First-principles data

compound & symmetry & system & theory & computed smallest direct gap [eV] \\
\hline
C$_{12}$H$_{12}$As$_{2}$S$_{2}$ & P$\bar{1}$ & P = 3 GPa & rVV10 & 1.309 \\